DFT results

compound	space group	case	theory	remark	ΔH<sub>f</sub> [eV atom⁻¹]	measured
Ni<sub>4</sub>Bi<sub>3</sub>Sb	P-3m1	P-3m1 ordered phase, 25% dissimilar pairs	GGA-PBE	doubtful: it includes the strain energy of another functional's geometry	-0.1	-
SnSi5	P3m1	-	r²SCAN	-	0.1	-
Na<sub>2</sub>CdSnS<sub>4</sub>	I-42m	-	GGA-PBEsol	-	-0.8	-
CuAsC<sub>2</sub>O<sub>6</sub>	R-3	-	SevenNet-0 (machine-learned potential)	-	-1.0	-
CoGa<sub>4</sub>	Im-3m	-	GGA-PBE	-	-0.1	-
ZrVN<sub>2</sub>	P4/mmm	-	SevenNet-l3i5 (machine-learned potential)	-	-1.2	-
ZrTi<sub>2</sub>SnS<sub>8</sub>	P2	-	rev-vdW-DF2	-	-1.2	-
GaB3SbN3	R3m	-	WC	doubtful: it includes the strain energy of another functional's geometry	-0.4	-
Cd2Hg3S3Se2	R3m	-	r²SCAN	-	-0.4	-
ordered SrZr<sub>0.5</sub>Ti<sub>0.5</sub>O<sub>3</sub>	Amm2	-	SevenNet-0+D3(BJ) (machine-learned potential)	-	-3.3	-
hafnium(IV) oxide (HfO<sub>2</sub>)	P3<sub>1</sub>21	-	GGA-PBEsol	doubtful: it includes the strain energy of another functional's geometry	-3.3	HfO2 (phase not stated): formation enthalpy = -1094 kJ/mol, or -3.78 eV/atom
LiLu<sub>4</sub>AlS<sub>8</sub>	F-43m	-	GGA-PBEsol	-	-1.8	-
LiCuClBr	P3m1	-	PET-MAD-S 1.6 (machine-learned potential)	-	-1.2	-
C<sub>11</sub>Si	Cm	-	r²SCAN	-	0.3	-
CdSnZnO<sub>3</sub>	P4mm	-	MACE-MPA-0 (machine-learned potential)	doubtful: it includes the strain energy of another functional's geometry	-1.1	-
TaVO<sub>5</sub>	I4mm	-	GGA-PBE	-	-2.3	-
CaPbRu2O6	I-42m	-	MACE-MPA-0 (machine-learned potential)	-	-1.5	-
PbBiSbSe<sub>4</sub>	R3m	-	rev-vdW-DF2	-	-0.4	-
GaLuO<sub>3</sub>	R32	-	MACE-MPA-0+D3(BJ) (machine-learned potential)	-	-2.9	-
Hf<sub>2</sub>TiTaN<sub>4</sub>	P2/m	-	MACE-MPA-0 (machine-learned potential)	-	-1.6	-
A15 V<sub>3</sub>Sb	-	-	PET-OMAD-S (machine-learned potential)	-	-0.3	-
Ca2Si2AsP2Br3	Cm	-	r²SCAN	doubtful: it includes the strain energy of another functional's geometry	-0.8	-
Sr4Ti2MnO10	I4/mmm	-	PBE+U	-	-3.2	-
defect chalcopyrite HgAl<sub>2</sub>Te<sub>4</sub>	-	-	GGA-PBEsol	-	-0.3	-